Simulation summary

Formula & Symmetry & Case & Functional & Remark & Extraordinary minus ordinary refractive index \\
\hline
Ba2AlTaO6 & Fm-3m & - & PBEsol & - & 0.000 \\
B4CO4 & I-4 & - & PBEsol & - & 0.011 \\
ScKO$_{2}$ & P6$_{3}$/mmc, No. 194 & - & r²SCAN & doubtful: two programs disagree under PBEsol & -0.163 \\
Li$_{7}$O$_{2}$I$_{3}$ & I4/mmm, No. 139 & - & LDA & doubtful & -0.032 \\
TaNO & I4$_{1}$md, No. 109 & - & r²SCAN & doubtful: two programs disagree under PBEsol & -0.058 \\
CoPSe & P213 & - & HLE16 & - & 0.000 \\
ordered Cs$_{0.5}$Rb$_{0.5}$In$_{0.5}$Ga$_{0.5}$O$_{2}$ & I$\bar{4}$, No. 82 & P = 9 GPa & PBEsol & doubtful: two programs disagree under PBEsol & -0.068 \\
CdTe & - & - & PBEsol & - & 0.000 \\
Ba2AgAs & Fm-3m & - & HLE16 & - & 0.000 \\
B12AsP & R3m & - & PBEsol & - & 0.021 \\
spinel ZnIn2O4 & Fd-3m & - & PBEsol & - & 0.000 \\
ZnHOF & R3m, No. 160 & relaxed from the Cm phase & r²SCAN & doubtful: two programs disagree under PBEsol & -0.066 \\
Ca4As2HBr & R-3m & - & PBEsol & doubtful: two programs disagree under PBEsol & -0.125 \\
SnPbY$_{2}$O$_{6}$ & R$\bar{3}$, No. 148 & - & PBEsol & - & -0.178 \\
Al$_{6}$AsN$_{5}$ & P31m, No. 157 & - & PBEsol & - & 0.091 \\
ordered InGa$_{0.5}$Al$_{0.5}$O$_{3}$ & P$\bar{6}$m2, No. 187 & - & PBEsol & - & -0.022 \\
Ca$_{2}$H$_{3}$Br & P$\bar{3}$m1, No. 164 & - & r²SCAN & doubtful: two programs disagree under PBEsol & -0.126 \\
Ba2H3Br & P-3m1 & - & r²SCAN & doubtful: two programs disagree under PBEsol & -0.093 \\
Sr$_{2}$H$_{3}$Br & P$\bar{3}$m1, No. 164 & - & PBEsol & doubtful: two programs disagree under PBEsol & -0.105 \\
Mg2CdZn2Se5 & I-4m2 & - & r²SCAN & doubtful: two programs disagree under PBEsol & -0.022 \\
VAlSr$_{2}$O$_{6}$ & Fm$\bar{3}$m, No. 225 & - & HLE16 & - & 0.000 \\
PtZnF$_6$ & R$\bar{3}$ & on the lattice of PtHgF6 & PBEsol & doubtful: two programs disagree under PBEsol & 0.068 \\
VLi$_{3}$Te$_{4}$ & P$\bar{4}$3m, No. 215 & - & PBEsol & - & 0.000 \\
NaAgTiF6 & P312 & - & r²SCAN & doubtful: two programs disagree under PBEsol & -0.096 \\
ordered Al$_{0.5}$Sc$_{0.25}$Ga$_{0.25}$N & R3m, No. 160 & - & PBEsol & - & -0.064 \\
CaHN & I4mm, No. 107 & - & PBEsol & doubtful: two programs disagree under PBEsol & -0.045 \\
Rb2AgInCl6 & Fm-3m & on the lattice of Rb2AgGaCl6 & LDA & - & 0.000 \\
Ruddlesden-Popper Ba2PbO4 & I4/mmm & - & r²SCAN & doubtful: two programs disagree under PBEsol & 0.025 \\
TiPdGe & F-43m & - & r²SCAN & - & 0.000 \\
TaAg$_{3}$SSe$_{3}$ & R3m, No. 160 & -0.75% biaxial strain parallel to (0001) & PBEsol & doubtful: two programs disagree under PBEsol & 0.043 \\
BaCaMo2O8 & I-4 & - & PBEsol & - & 0.000 \\
vacancy-ordered double perovskite SnCs$_{2}$Br$_{6}$ & - & - & LDA & - & 0.000 \\